Calculated properties

formula & symmetry & system & theory & remark & result \\
\hline
La2Ir2Ni & Immm & - & vdW-DF-cx & - & electronic density of states near the Fermi level (within about 0.2 eV) 0.508 states/eV per atom \\
VTa3Nb2C3 & P3m1 & - & DFT-PBEsol & doubtful & electronic density of states near the Fermi level (within about 0.2 eV) 0.344 states/eV per atom \\
RuPt & Pm-3m & on the lattice of RuAl & mBEEF & - & electronic density of states near the Fermi level (within about 0.2 eV) 1.145 states/eV per atom; Fermi velocity averaged over the Fermi surface 4.821 10⁵ m/s \\
CoRuF6 & R-3 & at 3 GPa & r2SCAN+rVV10 & doubtful: the run may have ended in a false, metastable or unconverged electronic or spin state & electronic density of states near the Fermi level (within about 0.2 eV) 0.544 states/eV per atom; electron spin polarization in an energy window around E_F -100 % \\
SrLaIr & Cmcm & - & DFT-r2SCAN & - & electronic density of states near the Fermi level (within about 0.2 eV) 0.712 states/eV per atom; VRH shear modulus G 11.89 GPa; Young's modulus (Voigt–Reuss–Hill average) 32.17 GPa; Poisson's ratio ν_H in the Hill approximation 0.353; v_L (polycrystal) 2.739 km s⁻¹; polycrystalline transverse sound velocity 1.307 km s⁻¹ \\
HfTe2 & P6_3mc & - & rVV10 & - & electronic density of states near the Fermi level (within about 0.2 eV) 0.278 states/eV per atom \\
Zr4Nb3 & I4/mmm & - & DFT-PBEsol & - & electronic density of states near the Fermi level (within about 0.2 eV) 1.827 states/eV per atom \\
Zn3InSnSe2 & R-3m & - & DFT-r2SCAN & - & electronic density of states near the Fermi level (within about 0.2 eV) 0.169 states/eV per atom \\